DFT-r2SCAN predicts that NiCu6 (R-3m) has a (ρλ)_max (worst transport axis) of 9.10 ×10⁻¹⁶ Ω m². DFT-r2SCAN gives Sc5Al3 (I4/mmm) a plasma energy ħω_p of 1.71 eV, a r.m.s. Fermi speed of 2.17 ×10⁵ m/s, a ρλ of 42.5 ×10⁻¹⁶ Ω m², an ωp,min of 1.40 eV, a maximum plasma frequency of 1.85 eV and a figure of merit ρλ along the optimal transport axis of 39.6 ×10⁻¹⁶ Ω m². DFT-r2SCAN predicts that PtTi6N4 (Cmcm) has a (ρλ)_max (worst transport axis) of 35.6 ×10⁻¹⁶ Ω m². DFT-r2SCAN predicts that Hf3Co2Si3 (Cmcm) has a saturation magnetization of 0.13 T and a spin polarisation P(EF) of -24 %. DFT-r2SCAN gives MgZr5Zn6 (Immm) an electric field gradient Vzz at Mg of -0.51 ×10²¹ V/m², an EFG asymmetry parameter η at the Mg site of 0.37, a Mg quadrupolar coupling magnitude of 2.46 MHz and a position of the highest-frequency peak in the magnesium NQR spectrum of 0.719 MHz. DFT-r2SCAN predicts that U6Co12Ge4C (Im-3m) has a plasma energy ħω_p of 1.77 eV, a r.m.s. Fermi speed of 1.20 ×10⁵ m/s, a ρλ of 22.1 ×10⁻¹⁶ Ω m² and a transport spin polarization of 27 %. r²SCAN+rVV10 gives SrNpAs2 (R-3m) a 6d orbital population per Np atom (occupied states) of 2.3, a 5f orbital population per Np atom (occupied states) of 4.0, a band center ε_5f − EF of occupied Np states of -0.63 eV, a 4s orbital population per As atom (occupied states) of 1.6, a band center ε_4s − EF of occupied As states of -9.50 eV and a 4p orbital population per As atom (occupied states) of 4.0. r²SCAN+U predicts that InCrTeO6 (P-31c) has a valence-band hole effective mass within the ab plane of 3.5 mₑ and a mh* along c of 4.0 mₑ. DFT-r2SCAN predicts that Mn3Zn7 (C2/m) has a density of states at the Fermi level of 0.40 per eV per atom. r²SCAN+rVV10 predicts that C2H8AuClN4S2 (C2/c) has an electron band mass of 1.30 mₑ. DFT-HSE06 predicts that platinum(II) sulfate (C2/c) has a calculated smallest valence-to-conduction band separation at the same k-point of 3.66 eV, a calculated E_gap with SO coupling of 3.56 eV and a calculated minimum direct band gap with spin-orbit coupling of 3.56 eV. DFT-r2SCAN gives MgHfGa6 (P4/mmm) a mean Bader atomic volume of magnesium of 5.9 Å3, a mean Bader atomic volume of hafnium of 15.2 Å3 and a mean Bader atomic volume of gallium of 19.2 Å3. r²SCAN+rVV10 shifted to the HSE06 gap predicts that Cs2Ce2SnS6 (C2/m) has a calculated absorption onset relative to the band gap of 0.16 eV, a direct optical absorption onset E_onset at 10 μm⁻¹ of 1.86 eV, a linear absorption coefficient (direct transitions, 589 nm) of 0.89 per μm and a maximum theoretical PV efficiency for a 0.5-micrometer-thick absorber (direct absorption only) of 23.1 %. DFT-r2SCAN gives La3Mg2Au2Si4 (Immm) an interband ε2 at 0.5 eV of 21, an interband ε2 at 0.75 eV of 22, an interband ε2 at 1 eV of 17, an interband ε2 at 1.25 eV of 20, an interband ε2 at 1.5 eV of 20 and an interband ε2 at 2 eV of 21. DFT-r2SCAN predicts that PmPuO4 (R-3m) has an atomic volume of 13.2 Å³ per atom. DFT-r2SCAN gives NiCu3 (Cmmm) an interband ε2 at 3 eV of 9.1 and an interband ε2 at 5 eV of 4.9.